First-principles data

transition-state theory on HSE06-D3(BJ)//r2SCAN+rVV10 predicts that the reaction O-H* + Ru(EtCp)2 → O-Ru(EtCp)* + EtCpH (Ru(EtCp)2 = bis(ethylcyclopentadienyl)ruthenium) at a full inhibitor layer of (tert-butyl)(dimethylamino)dimethylsilane (bound by SiMe2(tBu)(NMe2) + H* → SiC6H15* + C2H7N; 0.7 per nm²) on methylated a-SiO2 slab modeling SiOCH, bearing 2.8 Si-CH3 groups and 1.4 OH groups per nm² (1.45 nm² cell, gas at 10 Pa) (remark: not checked against measurements; one patch of a glass that a learned potential made; the slab may have a lower form; with estimated vibrations) has an Arrhenius activation energy of the surface reaction starting from the adsorbed state at 250 °C of 2.67 eV, a log10 of the rate constant from the adsorbed state in s⁻¹ at 250 °C of -12.5, a log10(k_−1/s⁻¹) for the reverse step at 250 °C of 8.2, an Arrhenius-form activation energy for release of the gaseous product from the surface at 250 °C of 1.17 eV, a lg(k_des/s⁻¹) for gaseous product desorption, T = 250 °C of 8.0 and a log10 of the reactive sticking probability at 250 °C of -23.5. transition-state theory on optB88-vdW//r2SCAN+rVV10 gives the reaction O-H* + Mo(NtBu)2(NMe2)2 → O-Mo(NtBu)2(NMe2)* + HNMe2 (Mo(NtBu)2(NMe2)2 = bis(tert-butylimido)bis(dimethylamido)molybdenum) on β-Si3N4(0001) surface terminated with 6.0 OH nm⁻² and 6.0 NH nm⁻² (1.50 nm² cell, gas at 10 Pa) (remark: r2SCAN+rVV10 missed its lab check on sticking probabilities; a lower path may exist; the saddle may be that of another motion; the slab has a lower form) an Arrhenius activation energy of the surface reaction starting from the adsorbed state at 250 °C of 0.08 eV, a log10 of the rate constant from the adsorbed state in s⁻¹ at 250 °C of 11.0, a log10(k_−1/s⁻¹) for the reverse step at 250 °C of 9.5 and a log10 of the reactive sticking probability at 250 °C of 0.0. transition-state theory on optB88-vdW//r2SCAN+rVV10 gives the reaction Hf(NEtMe)4 → C12H31HfN4* + H* (by C-H scission; Hf(NEtMe)4 = tetrakis(ethylmethylamido)hafnium) at a full inhibitor layer of acetic acid (bound by AcOH → C2H3O2* + ½ H2; 7.6 per nm²) on Ru(0001) (clean surface) (1.57 nm² cell, gas at 10 Pa) (remark: not checked against measurements; from a constrained structure, not a true saddle; the inhibitors move aside, over an unknown barrier; with estimated vibrations) an Arrhenius activation energy of the surface reaction starting from the adsorbed state at 250 °C of 3.83 eV, a log10 of the rate constant from the adsorbed state in s⁻¹ at 250 °C of -27.2 and a log10 of the reactive sticking probability at 250 °C of -39.9. transition-state theory on optB88-vdW//r2SCAN+rVV10 predicts that the reaction SiH2(NEt2)2 → SiH(NEt2)2* + H* (SiH2(NEt2)2 = bis(diethylamino)silane) at a full inhibitor layer of butanethiol (bound by BuSH → C4H9* + S* + ½ H2; 2.7 per nm²) on bare W(110) (1.48 nm² cell, gas at 10 Pa) (remark: not checked against measurements; from a constrained structure, not a true saddle; the inhibitors move aside, over an unknown barrier; the top may be a constrained point on the way into the layer; with estimated vibrations) has an Arrhenius activation energy of the surface reaction starting from the adsorbed state at 250 °C of 1.13 eV, a log10 of the rate constant from the adsorbed state in s⁻¹ at 250 °C of 1.1, a log10(k_−1/s⁻¹) for the reverse step at 250 °C of 3.6 and a log10 of the reactive sticking probability at 250 °C of -7.8. transition-state theory on ωB97M-V//r2SCAN+rVV10 predicts that the reaction C2H3O2* + H2O → AcOH + OH* at a full inhibitor layer of acetic acid (bound by AcOH + OH* → C2H3O2* + H2O; 5.4 per nm²) on amorphous Al2O3 with 7.2 OH per nm² (1.11 nm² cell, gas at 10 Pa) (remark: r2SCAN+rVV10 missed its lab check on layers' densities and losses; a higher saddle may lie on the way; one patch of a glass that a learned potential made; the slab has a lower form; the top comes before the co-reactant splits; with estimated vibrations) has an Arrhenius activation energy of the surface reaction starting from the adsorbed state at 250 °C of 1.43 eV, a log10 of the rate constant from the adsorbed state in s⁻¹ at 250 °C of -0.6, a log10(k_−1/s⁻¹) for the reverse step at 250 °C of 12.2 and a log10 of the reactive sticking probability at 250 °C of -9.9. transition-state theory on ωB97M-V//r2SCAN+rVV10 predicts that the reaction OH* + iPrOH → OiPr* + H2O (iPrOH = isopropanol) on amorphous HfO2 with 6.7 OH per nm² (1.19 nm² cell, gas at 10 Pa) (remark: r2SCAN+rVV10 missed its lab check on sticking probabilities; one patch of a glass that a learned potential made) has an Arrhenius activation energy of the surface reaction starting from the adsorbed state at 250 °C of 0.60 eV, a log10 of the rate constant from the adsorbed state in s⁻¹ at 250 °C of 7.0, a log10(k_−1/s⁻¹) for the reverse step at 250 °C of 8.9 and a log10 of the reactive sticking probability at 250 °C of -0.5. transition-state theory on rev-vdW-DF2//r2SCAN+rVV10 predicts that the reaction O-H* + Ru(EtCp)2 → O-Ru(EtCp)* + EtCpH (Ru(EtCp)2 = bis(ethylcyclopentadienyl)ruthenium) at a full inhibitor layer of trimethoxy(propyl)silane (bound by Si(nPr)(OMe)3 + H* → SiC5H13O2* + CH4O; 1.8 per nm²) on TiN(111), with a full layer of O in the places of the next N, and H on one O in three (1.62 nm² cell, gas at 10 Pa) (remark: not checked against measurements; an unconfirmed saddle; with estimated vibrations) has an Arrhenius activation energy of the surface reaction starting from the adsorbed state at 250 °C of 2.79 eV, a log10 of the rate constant from the adsorbed state in s⁻¹ at 250 °C of -13.3 and a log10 of the reactive sticking probability at 250 °C of -26.0.